DFT results

Q: What does r²SCAN+rVV10 give for the reaction Ni(CO)4 → Ni(CO)3* + CO* (dissociative adsorption) on pristine Ir(111) surface (1.02 nm² supercell)?
A: The R(Ni-C) in the transition-state geometry, bond broken is 2.62 Å and the lower limit of the transition-state imaginary frequency is 30 cm⁻¹.